Calculated properties

crystal & symmetry & system & functional & remark & result \\
\hline
gaseous RuF3Cl & - & name: chlorotrifluororuthenium & G0W0@ωB97X-D3(BJ)//ωB97X-D3(BJ) & not checked against measurements; a ground state's spin is unsure & negative of the energy of occupied level 7 relative to vacuum, counted from the highest, degenerate levels grouped 13.8 eV; negative of the energy of occupied level 8 relative to vacuum, counted from the highest, degenerate levels grouped 14.0 eV; negative of the energy of occupied level 9 relative to vacuum, counted from the highest, degenerate levels grouped 14.2 eV; negative of the energy of occupied level 10 relative to vacuum, counted from the highest, degenerate levels grouped 14.8 eV; negative of the energy of occupied level 11 relative to vacuum, counted from the highest, degenerate levels grouped 14.8 eV; negative of the energy of occupied level 12 relative to vacuum, counted from the highest, degenerate levels grouped 15.1 eV \\
SiO2/Si0.75Ge0.25(001) strained to Si & - & Si dangling bond (backed by two Si and one Ge, a model of the Pb1 centre) with P in place of the Si near the interface, within Si0.75Ge0.25, 1.0 Å from interface no. 1 & r2SCAN & one site in one model; shallow levels aren't counted & charge state with the lowest formation energy at every Fermi level in the Si0.75Ge0.25 gap 0.00 e \\
the reaction Sc(acac)3* → Sc(acac)2* + acac* on Al/Sc-terminated Al3Sc(111) precovered with 10.3 Sc per nm² & - & 2.03 nm² cell, acac: acetylacetonate & RPBE//rev-vdW-DF2 & the saddle has no imaginary mode on a rigid slab & E_TS − E(gas-phase reactant) -5.80 eV \\
amorphous In-Ga-Zn oxide (In:Ga:Zn = 2:3:1) & - & O atom (bonded to 2 In and 2 Ga; 3.36 Å from the defect) at an O vacancy (charge 0; the missing O was bonded to 1 In, 1 Ga and 2 Zn; nearest metals Ga at 1.3 Å, Zn at 1.8 Å, Zn at 1.9 Å, In at 2.4 Å and In at 3.3 Å) & LAK on r2SCAN geometries & such values missed their lab check; a learned potential made the glass; the sign means little, as η is near 1 & NQCC C_Q for ¹⁷O 2.17 MHz \\
elementary step HCHO* ⟶ HCO* + H* on a Ru(0001) surface precovered with 2,4-dimethylpentadienyl (C7H11) at 1.3 nm⁻² & - & 1.59 nm² cell, dmpd: 2,4-dimethylpentadienyl & optB88-vdW//rev-vdW-DF2 & the same calculation in rev-vdW-DF2 missed its lab check on clean surfaces' barriers; the clean surface's cell may differ in width & difference in gas-referenced transition-state energy between the covered and clean surfaces (covered − clean) 0.08 eV \\
HCOOH* dissociation into COOH* + H* on the Ir(111) surface at an acac coverage of 1.9 nm⁻² & - & 1.61 nm² cell, acac: acetylacetonate & harmonic transition-state theory on r2SCAN+rVV10//rev-vdW-DF2 & the same calculation in rev-vdW-DF2 missed its lab check on clean surfaces' barriers; any barrier to entering the layer is left out & log10(s_r) at 300 °C, with s_r the reactive sticking coefficient without blocking by the layer -0.4 \\
bare Nb(110) & - & ordered monolayer of the amine C4H11N (R-NH2 → RNH2*, R = butyl), 5.21 molecules per nm², 2 per cell & rev-vdW-DF2 & this kind of calculation missed its lab check; such changes were mostly too negative & coating-induced work function change -2.79 eV \\
wurtzite zinc oxide & P6_3mc, No. 186 & Al on the Zn site neighboring Ag on the Zn site (AlZn–AgZn), charge +1, spin 1/2, about C1 symmetry, nucleus: Ag with 4 O at 2.10 to 2.40 Å, part of the defect and with the most spin & DD-PBE0 on HSE06 geometries & transition-metal guests' couplings missed their lab check; the orbital term is left out, and may be large & isotropic component of the silver-107 hyperfine tensor 106 MHz; b(¹⁰⁷Ag) (A∥ = a + 2b) 27.2 MHz \\
B-Nb2O5 & C2/c & Rh on Nb's site & G₀W₀@r2SCAN + r2SCAN relaxation energies & less sure for a partly filled d or f shell; a charge may not be stable; the host's gap is unsure; not converged with the cell's size; not checked against measurements & (−/2−) level relative to the valence band maximum 2.00 eV \\
non-crystalline InGaZnO4 & - & O atom (neighbours Ga at 1.83 Å (which has 4 O), Zn at 2.01 Å (4 O), In at 2.11 Å (4 O); 2.61 Å from the defect) at an O vacancy holding one H (charge -1; as H on metal; the missing O was bonded to 1 In, 1 Ga and 1 Zn; nearest metals Ga at 1.7 Å, Zn at 1.7 Å, In at 2.4 Å, Ga at 2.6 Å and In at 2.9 Å) & HSE06 on r2SCAN geometries & such values missed their lab check; a learned potential made the glass; it may ionize in a larger cell; metals trap two of the electrons, and in HSE06 such forms are almost never as stable as charge +1 & NQCC C_Q for ¹⁷O 4.98 MHz; η (EFG) 0.35 \\
hafnon (hafnium silicate) & - & N on the O site neighboring F on the O site (NO–FO), minimum-energy configuration at every charge state & DD-r2SCAN & the supercell may bias an open shell's anisotropy; not checked against measurements & lowest principal elastic dipole moment at charge +1 and E_F = E_v (positive sign: defect expands the lattice) -0.4 eV; middle eigenvalue of the elastic dipole tensor, charge state +1, E_F at the valence band maximum (positive for lattice expansion) 6.1 eV; P_max(q = +1, E_F = E_VBM), largest eigenvalue of the elastic dipole tensor (positive = expansion) 11.7 eV \\
amorphous Ga-Zn oxide (Ga:Zn = 5:1) & - & O atom (bonded to 2 Ga and 1 Zn; 3.94 Å from the defect) at interstitial H (charge -1; as a hydroxyl; nearest metals Ga at 2.4 Å, Ga at 2.5 Å, Ga at 2.5 Å, Ga at 2.7 Å and Ga at 2.9 Å) & r2SCAN & such values missed their lab check; a learned potential made the glass; metals trap two of the electrons; includes a lasting rearrangement of the glass & NQCC C_Q for ¹⁷O 4.95 MHz; η (EFG) 0.88 \\
amorphous indium-zinc oxide (5:1 In:Zn) & - & O atom (bonded to 3 In at 2.10 to 2.15 Å), quenched, defect-free, sample ID 7 & r2SCAN with semicore states & such values missed their lab check; a learned potential made the glass & NQCC C_Q for ¹⁷O 2.74 MHz \\
clean (110) surface of InP & - & surface In atom (bonded to 3 P, and to Cl of the adsorbate; 0.3 Å below the adsorbate-free surface's top heavy atom) beside reacted SiCl4 (split into Cl3Si (on P) and Cl (on In)), surface coverage 0.68 nm⁻² & r2SCAN ΔSCF on r2SCAN+rVV10 geometries & its lab check passed, but had no case like this; its calibration, in a metal, may not carry over; other products may be lower & binding energy E_b of the indium 3d5/2 level with respect to the vacuum level of the surface without adsorbates (calibrated to one measured line) 449.30 eV \\
pristine Ni(111) & - & ordered monolayer of the thiol C12H23F3S (R-SH → RS* + ½ H2, R = 12,12,12-trifluorododecyl), grafting density 3.21 molecules/nm², 1 per simulation cell & rev-vdW-DF2 & this kind of calculation missed its lab check; such changes were mostly too negative & coating-induced work function change -1.02 eV \\
Mo3Al & Pm-3n & Cu migration by the vacancy mechanism, on Mo's site, paired with a vacancy of Mo & PBEsol on r2SCAN geometries & the same calculation in r2SCAN missed its lab check; an upper bound & activation energy for diffusion with a frozen-in vacancy concentration 2.41 eV \\
A-type lanthanum oxide & - & Ni on the La site (NiLa), charge 0, spin 3/2, about C3v symmetry, nucleus: La with 7 O at 2.36 to 2.77 Å, 3.93 Å from the atom with the most spin, mean of 6 alike & r2SCAN on HSE06 geometries & - & N↑ − N↓ in the atom's Voronoi cell 0.006 electrons \\
Ti:HfO2 in the non-polar Pbcn phase, 6.25% Ti on cation sites & - & in-plane cell vectors of the polar phase's (001) plane scaled by +2% biaxial strain, own orientation of lowest energy, one special quasi-random Hf30Ti2O64 cell & HSE06 on r2SCAN+rVV10 geometries & not checked against measurements & theoretical band gap (counting any defect levels) 4.74 eV \\
ferroelectric o-phase (Pca21) ZrO2 (001) layer between two grounded Ti-terminated TiN (111) contacts & - & 8 cation planes thick, rock-salt TiN strained to fit the film, abrupt single-domain model, polarization counted from cubic fluorite, with 1/2 O removed for each outermost cation at its top interface, polarized toward the top interface & PBEsol with a finer k-mesh on r2SCAN+rVV10 geometries & the same calculation in HSE06 missed its lab check; a band edge is near the Fermi level in r2SCAN+rVV10, so carriers may spill into the film; electrons in the film probably pin an interface's barrier & conduction-band offset from the electrode Fermi level (P away from the interface) 0.73 eV; E_C − E_F at the interface that the polarisation points towards 0.23 eV; hole SBH at the interface on the tail side of the polarization vector 3.13 eV; hole SBH at the interface on the head side of the polarization vector 3.63 eV \\
N(CH3)2(ads) on RuAl(110), mixed Al–Ru termination & - & supercell area of 1.01 nm² & rev-vdW-DF2 & not checked against measurements; the surface itself rearranges; a forced packing, past saturation & coverage-dependent average formation energy per adsorbate, θ = 6.9 nm⁻², relative to CH4, NH3 and H2 in the gas phase 2.47 eV \\
a-SiO2 (1 OH : 6 Si) with a single Y interstitial & - & cell average, taking the minimum-energy configuration from each cell & r2SCAN+rVV10 on r2SCAN geometries & not checked against measurements; the glass is a bond-switching model & (3+/+) level relative to the valence band maximum 1.65 eV; (+/0) level relative to the valence band maximum 5.24 eV \\
γ-InSe (R3m) with Cl on 2% of the Se sites (3.4×10²⁰ cm⁻³) & - & bulk layered crystal, periodic array of neutral dopants, site beside 3 In (in its layer's upper half, along z), at the undoped r2SCAN+rVV10 lattice, no spin-orbit coupling & TASK on r2SCAN+rVV10 geometries & not checked against measurements & ε_F − ε_c for rigid undoped-host bands at matched electron concentration 0.629 eV; rigid-band density of states at the Fermi level of the undoped host at the same electron concentration 2.5e+21 per eV per cm³ \\
HZO (HfZrO4) & Pc, No. 7 & Sr on the Hf site neighboring C on the O site (SrHf–CO), polar orthorhombic phase, Hf and Zr in alternate (001) planes, charge -1, spin 1/2, on the O site with 2 Hf and 1 Zr at a mean 2.11 Å, about C1 symmetry, nucleus: Zr with 7 O at 2.05 to 2.30 Å, 3.55 Å from the atom with the most spin & DD-PBE0 on HSE06 geometries & the isotropic part is numerically unsure by about 3 MHz; the isotropic part lacks core polarization & isotropic hyperfine parameter a for zirconium-91 -5.99 MHz \\
SiHCl2 adsorbed on Ru/Si-terminated CsCl-type RuSi(110) precovered with 16.5 Ru per nm² & - & supercell area of 0.97 nm² & rev-vdW-DF2 & the surface itself rearranges; the program warned about an electronic state; an adsorbed state may be short-lived & nearest-neighbour Cl_ads–Ru_surf distance 2.42 angstrom; nearest-neighbour Si_ads–Ru_surf distance 2.25 angstrom; max. Cl-Si bond length (adsorbate) 2.30 angstrom; d_Si–H of the adsorbed species 1.49 angstrom \\